First-principles data

compound & space group & case & functional & result \\
\hline
InGaZr2Te2 & P-4m2 & partner: SrTiO3(001) & r2SCAN+rVV10 & work of adhesion to the SrTiO$_{3}$(001) surface from r2SCAN with the rVV10 van der Waals correction 0.55 J/m^2; wetting ratio W$_{ad}$/2γ with SrTiO$_{3}$(001) (r²SCAN+rVV10) 0.51 \\
Pd5InTe2 & I4/mmm & partner: SrTiO3(001) & r2SCAN+rVV10 & work of adhesion to the SrTiO$_{3}$(001) surface from r2SCAN with the rVV10 van der Waals correction 0.48 J/m^2 \\
HfZr3Si8 & Pmm2 & partner: SrTiO3(001) & r2SCAN+rVV10 & work of adhesion to the SrTiO$_{3}$(001) surface from r2SCAN with the rVV10 van der Waals correction 2.58 J/m^2 \\